Simulation summary

Within GAM, Y substituting for La (site 2 of 3) in La7Rh3 (space group P63mc) (1 in 28) is found to have a calculated gap between filled and empty levels of 0.000 eV.
Within DFT (PBEsol), Bi substituting for Cd (site 1 of 3) in Cd3Hg5Se8 (space group Pm) (1 in 6) is found to have a calculated gap between filled and empty levels of 0.000 eV.
Substitutional Te (Te_I) (site 3 of 4) in iodine (space group C2, monoclinic) (1 in 24) was studied in r2SCAN0, where its calculated gap between filled and empty levels equals 1.424 eV, its net spin moment of the cell equals 1 μB and its largest spin moment on one atom equals 0.548 μB.
Within DFT (PBEsol), a substitutional S impurity at the As site (S_As) (site 2 of 2) in In4Ga4As3Sb5 (space group P1, triclinic) (1 in 6) is found to have a calculated gap between filled and empty levels of 0.000 eV.
AgCrTiS4 (space group I212121) was studied in mBEEF, where its calculated gap between filled and empty levels equals 0.179 eV.
Within B1WC, Y3VO6 (space group R-3, rhombohedral) is found to have a calculated gap between filled and empty levels of 2.334 eV and a largest spin moment on one atom of 1.852 μB.
Within DFT (PBEsol), a neutral Nb-on-Ga antisite in Nb2Co2GaBi (space group I-42d) (24-atom cell) (remark: doubtful: the moment doesn't fit the electron count, so bands are partly filled on this k-mesh) is found to have a calculated gap between filled and empty levels of 0.000 eV.
A substitutional S impurity at the As site (S_As) (next to 3 Ga and 1 In) in InGaAs2 (space group Pmm2, orthorhombic) (1 in 12) was studied in r2SCAN meta-GGA, where its calculated gap between filled and empty levels equals 0.000 eV.
Within DFT-LDA, a neutral Pd antisite on the Te site (Pd_Te) in SrPdTe (space group P6_3/mmc, hexagonal) (24-atom cell) is found to have a calculated gap between filled and empty levels of 0.000 eV.
Within DFT (PBEsol), a substitutional Pt impurity at the Ag site (Pt_Ag) (site 3 of 4) in Ag2TeS (space group P1, triclinic) (1 in 16) is found to have a calculated gap between filled and empty levels of 0.000 eV.
A neutral O interstitial defect (O_i) in CuMn2InSe4 (space group I-42m, tetragonal) (32-atom cell) was studied in DFT-LDA, where its calculated gap between filled and empty levels equals 0.000 eV.
A substitutional Cl impurity at the Po site (Cl_Po) in Fr5CuO2Po (space group P4/mmm, tetragonal) (1 in 4) was studied in DFT (PBEsol) (remark: doubtful: the moment doesn't fit the electron count, so bands are partly filled on this k-mesh), where its calculated gap between filled and empty levels equals 0.000 eV.
Within r2SCAN meta-GGA, a substitutional Tl impurity at the In site (Tl_In) in In2SbBi (space group P-4m2, tetragonal) (1 in 16) is found to have a calculated gap between filled and empty levels of 0.000 eV.
Within SCAN, Bi3Te2Se (space group P-3m1) is found to have a calculated gap between filled and empty levels of 0.000 eV.
Eu substituting for La in La2YLuO6 (space group P21/c) (1 in 8) was studied in HISS, where its calculated gap between filled and empty levels equals 4.469 eV, its net spin moment of the cell equals 6 μB and its largest spin moment on one atom equals 5.943 μB.
Within AM05, a substitutional Cr impurity at the Ag site (Cr_Ag) in stannite silver zinc tin sulfide (10% Cr) (remark: doubtful: the moment doesn't fit the electron count, so bands are partly filled on this k-mesh) is found to have a calculated gap between filled and empty levels of 0.000 eV.
UMnO4 (space group Imma) was studied in M06-SX, where its calculated gap between filled and empty levels equals 1.806 eV and its largest spin moment on one atom equals 4.522 μB.
Ir substituting for Ge in hexagonal GeSb4Te7 (space group P-3m1) (1 in 4) was studied in vdW-DF3-opt2, where its calculated gap between filled and empty levels equals 0.000 eV.
A neutral Ag antisite on the Sn site (Ag_Sn) (site 1 of 2) in Ag2Sn3Se8 (space group C2/m, monoclinic) (26-atom cell) was studied in DFT-LDA, where its calculated gap between filled and empty levels equals 0.000 eV.
A substitutional Ga impurity at the Si site (Ga_Si) (site 1 of 3) in GeSi6 (space group I4_1/amd, tetragonal) (8.33% Ga) was studied in DFT (PBEsol), where its calculated gap between filled and empty levels equals 0.000 eV.
Within B3LYP, a substitutional Ru impurity at the Ti site (Ru_Ti) in anatase (titania) (1 in 10) is found to have a calculated gap between filled and empty levels of 2.350 eV, a net spin moment of the cell of 2 μB and a largest spin moment on one atom of 1.158 μB.
Within HISS, a substitutional vanadium impurity at the Sn site in strontium orthostannate (space group P4_2/ncm, tetragonal) (1 in 4) is found to have a calculated gap between filled and empty levels of 4.333 eV, a net spin moment of the cell of 1 μB and a largest spin moment on one atom of 0.850 μB.
A neutral Zr antisite on the Pd site (Zr_Pd) in LiZrPdIn (space group F-43m, cubic) (32-atom cell) was studied in HSE06 hybrid DFT (remark: doubtful: the moment doesn't fit the electron count, so bands are partly filled on this k-mesh), where its calculated gap between filled and empty levels equals 0.000 eV, its net spin moment of the cell equals 3.25 μB and its largest spin moment on one atom equals 0.878 μB.
A neutral Pb antisite on the Te site (Pb_Te) (next to 3 Pb and 3 Sn) in Pb2CdSnTe4 (space group R3m, rhombohedral) (32-atom cell) was studied in DFT-LDA, where its calculated gap between filled and empty levels equals 0.022 eV.
A neutral W vacancy defect (Vac_W) (site 3 of 4) in W2SSe3 (space group Pmm2, orthorhombic) (24-atom cell) was studied in r2SCAN+D3(BJ) (remark: doubtful: the moment doesn't fit the electron count, so bands are partly filled on this k-mesh), where its calculated gap between filled and empty levels equals 0.000 eV.
Within PBE0, a neutral As antisite on the Ga site (As_Ga) (site 1 of 4) in Ga3NAs2 (space group Pmm2, orthorhombic) (24-atom cell) (remark: doubtful) is found to have a calculated gap between filled and empty levels of 0.192 eV.
Within DFT (PBEsol), a neutral Si vacancy defect (Vac_Si) (site 1 of 2) in In2SiO5 (space group P-1, triclinic) (32-atom cell) is found to have a calculated gap between filled and empty levels of 0.190 eV.
Within OFR2, a neutral In vacancy defect (Vac_In) (next to 4 As) in In5As4Sb (space group Cm, monoclinic) (30-atom cell) (remark: doubtful: the moment doesn't fit the electron count, so bands are partly filled on this k-mesh) is found to have a calculated gap between filled and empty levels of 0.000 eV.
Within HSE06 hybrid DFT, a substitutional N impurity at the O site (N_O) (5-fold site) in potassium niobium oxide (space group Amm2, orthorhombic) (1 in 24) is found to have a calculated gap between filled and empty levels of 1.871 eV, a net spin moment of the cell of 1 μB and a largest spin moment on one atom of 0.693 μB.
Within r2SCAN meta-GGA, a substitutional Ga impurity at the Cd site (Ga_Cd) (site 4 of 7) in Cd7ZnS7Te (space group R3m, rhombohedral) (1 in 21) is found to have a calculated gap between filled and empty levels of 0.000 eV.
Within r2SCAN meta-GGA, a substitutional Cl impurity at the S site (Cl_S) (3-fold site) in a sheet of zirconium trisulfide (4.17% Cl) is found to have a calculated gap between filled and empty levels of 0.000 eV.
Within mBEEF, Ge substituting for Nb in B-Nb2O5 (space group C2/c) (1 in 8) is found to have a calculated gap between filled and empty levels of 0.999 eV.